[r²SCAN] In3Cu5O4 (No. 12), at 20 GPa: density of states within about 0.4 eV of the Fermi energy = 0.258 states/eV per atom
[GGA-PBEsol] ZrSi (No. 65), relaxed from a Pmm2 structure: density of states within about 0.4 eV of the Fermi energy = 0.507 states/eV per atom, energy difference ΔE with respect to the Cmmm phase = -0.18 meV per atom
[LAK] HfZr2N3 (No. 63), biaxially strained by -3% in the (001) plane, cell otherwise fixed: density of states within about 0.4 eV of the Fermi energy = 0.274 states/eV per atom
[GGA-PBEsol] Ni2PAs (No. 38), under uniaxial strain of +4.5% in the [010] direction: density of states within about 0.4 eV of the Fermi energy = 0.562 states/eV per atom, ΔE vs. the undeformed cell = 12.17 meV per atom, uniaxial stress σ (positive in tension) = 6.720 GPa
[DFT-LDA] Ta2W2Se5Te3 (No. 156), (0001) biaxial strain, ε = +3% (remark: doubtful: the average over energy may be far from the value at the Fermi level itself, and can even change the other way): density of states within about 0.4 eV of the Fermi energy = 0.370 states/eV per atom
[WC] Cu2CoSnSe4 (No. 42), [100]–[010] shear strain: +0.75%: density of states within about 0.4 eV of the Fermi energy = 0.500 states/eV per atom, maximum spin magnetic moment on a single atom = 1.747 μB
[GGA-PBEsol] Y2Zn17 (No. 166), under uniaxial strain of +1.2% in the [0001] direction: density of states within about 0.4 eV of the Fermi energy = 0.234 states/eV per atom, ΔE vs. the undeformed cell = 1.067 meV per atom, uniaxial stress σ (positive in tension) = 1.980 GPa
[GGA-PBE] TiNi3Al8 (No. 21): density of states within about 0.4 eV of the Fermi energy = 0.531 states/eV per atom
[WC+SOC] NbTa2C3 (No. 164): density of states within about 0.4 eV of the Fermi energy = 0.338 states/eV per atom
[PBEsol+D3(BJ)] I, two-dimensional (2D) nanosheet (remark: doubtful: it relaxed to a cell whose proportions differ from the given one's by over 8%): density of states within about 0.4 eV of the Fermi energy = 0.488 states/eV per atom
[GGA-PBEsol] NaNb4O5F (No. 123), (001) biaxial strain, ε = +2%: density of states within about 0.4 eV of the Fermi energy = 0.247 states/eV per atom, ΔE vs. the undeformed cell = 14.78 meV per atom, mean in-plane stress (negative in compression) = 9.194 GPa
[SCAN] Ti2Ni2GeSi (No. 11) (remark: doubtful: the average over energy may be far from the value at the Fermi level itself, and can even change the other way): density of states within about 0.4 eV of the Fermi energy = 0.485 states/eV per atom
[GGA-PBE] Co2Ni2Cu4Al7 (No. 156), (0001) biaxial strain, ε = -1.2%: density of states within about 0.4 eV of the Fermi energy = 0.688 states/eV per atom, spin polarization near the Fermi level = -49.43 %, maximum spin magnetic moment on a single atom = 1.449 μB, ΔE vs. the undeformed cell = 3.812 meV per atom, mean in-plane stress (negative in compression) = -3.371 GPa
[r²SCAN] W3ReFe8 (No. 156): density of states within about 0.4 eV of the Fermi energy = 0.918 states/eV per atom, spin polarization near the Fermi level = -14.49 %, maximum spin magnetic moment on a single atom = 2.516 μB
[GGA-PBE] V5Ge3 (No. 140): density of states within about 0.4 eV of the Fermi energy = 0.814 states/eV per atom
[GGA-PBE] CoNiSi4 (No. 12), (010) biaxial strain, ε = -4.5%: density of states within about 0.4 eV of the Fermi energy = 0.202 states/eV per atom, mean in-plane stress (negative in compression) = -17.84 GPa